{"formula": "cubic perovskite FeSrO₃", "sg": "#221", "case": "biaxially strained by -3% in the (110) plane", "expt.": "unstrained FeSrO3 (perovskite, Pm-3m): ordered moment 2.7 μB (for Fe, 77 K, helical spin structure)", "xc": "HSE06", "density of states within about 0.2 eV of the Fermi level [states/eV per atom]": 0.076, "spin polarisation near the Fermi level [%]": 100, "largest spin moment on one atom [μB]": 3.564, "energy relative to the unstrained cell [meV/atom]": 23.90, "mean in-plane stress, positive in tension [GPa]": -11.89}
{"formula": "SnZn₃Te₄", "sg": "#121", "xc": "r2SCAN", "energy of formation [eV per atom]": -0.35}
{"formula": "Ir4P4Te3S", "sg": "R3", "case": "-1.5% biaxial strain in the (0001) plane", "xc": "HSE06", "remark": "without LO-TO splitting", "top optical phonon [cm⁻¹]": 428}
{"formula": "RuPbTeO₆", "sg": "#149", "case": "2.5 GPa", "xc": "PBEsol", "volume [Å³ per atom]": 13.8}
{"formula": "Mg₂KCsSbAs", "sg": "#44", "xc": "HSE06", "volume [Å³ per atom]": 32.7}
{"formula": "ZnYP", "sg": "#187", "xc": "optPBE-vdW", "resistivity times mean free path, ρλ (in the basal plane) [10⁻¹⁶ Ω m²]": 76.18, "resistivity times mean free path, ρλ (along c) [10⁻¹⁶ Ω m²]": 50.22}
{"formula": "TiHf₂SiC₄", "sg": "#156", "xc": "rSCAN", "energy of formation [eV per atom]": -0.31}
{"formula": "WCaSeO₃", "sg": "#1", "xc": "TASK", "remark": "doubtful", "hole mass (harmonic mean over directions) [m_e]": 0.935}
{"formula": "AlZnY₂", "sg": "#44", "xc": "PBEsol", "bulk modulus [GPa]": 62}
{"formula": "SnIrSe₄", "sg": "#12", "case": "ε_biax = +1.6% in the (100) plane, all other strains zero", "xc": "r2SCAN", "density of states within about 0.2 eV of the Fermi level [states/eV per atom]": 0.645}
{"formula": "Zr8Co2NiPd", "sg": "P422", "xc": "HSE06", "volume [Å³ per atom]": 18.6}
{"formula": "Mg2Sc2Ni", "sg": "I4/mmm", "case": "-2% biaxial strain in the (001) plane", "xc": "PBEsol", "volume [Å³ per atom]": 19.5}
{"formula": "AsSeF", "sg": "P21/m", "xc": "rVV10", "remark": "without LO-TO splitting", "top optical phonon [cm⁻¹]": 502}
{"formula": "K₂RbI₃", "sg": "#164", "xc": "PBEsol", "volume [Å³ per atom]": 44.8}
{"formula": "B₂PAs", "sg": "#115", "case": "biaxially strained by +0.75% in the (100) plane", "xc": "PET-OMat-S (machine-learned potential)", "energy relative to the unstrained cell [meV/atom]": 1.617, "mean in-plane stress, positive in tension [GPa]": 2.649}
{"formula": "BaCaBeSb2", "sg": "Cmc21", "case": "-1.6% biaxial strain in the (100) plane", "xc": "r2SCAN", "energy relative to the unstrained cell [meV/atom]": 3.594, "mean in-plane stress, positive in tension [GPa]": -1.220}
{"formula": "Ti₂Pt₂GeSn", "sg": "#160", "xc": "LDA", "remark": "without LO-TO splitting", "top optical phonon [cm⁻¹]": 296}
{"formula": "Sn₄AgCo", "sg": "#123", "xc": "PET-OMat-S (machine-learned potential)", "energy of formation [eV per atom]": 0.00}
{"formula": "AlSbO₄", "sg": "#65", "xc": "r2SCAN", "energy of formation [eV per atom]": -2.38}
{"formula": "Ta₂AlLuO₈", "sg": "#65", "xc": "MACE-MPA-0 (machine-learned potential)", "shear modulus (Hill average) [GPa]": 91.37, "Young's modulus (Hill average) [GPa]": 235.7, "Poisson's ratio (Hill average)": 0.290, "longitudinal speed of sound in a polycrystal [km/s]": 6.162, "transverse speed of sound in a polycrystal [km/s]": 3.353, "elastic Debye temperature [K]": 489.4}
{"formula": "Cu₂B₂STeSe₂", "sg": "#5", "xc": "HSE06", "remark": "doubtful: it includes the strain energy of another functional's geometry", "energy of mixing from Cu2B2SSe3 and Cu2B2STe3 in the C2 structure [meV/atom]": 14.84}
{"formula": "TiTaSi4", "sg": "F222", "xc": "rev-vdW-DF2", "volume [Å³ per atom]": 14.5}
{"formula": "TlBiSe₃", "sg": "#160", "xc": "r2SCAN+rVV10", "hole mass (harmonic mean over directions) [m_e]": 0.428}
{"formula": "AlGaZn₂", "sg": "#12", "case": "12 GPa", "xc": "HISS", "remark": "without LO-TO splitting", "top optical phonon [cm⁻¹]": 315}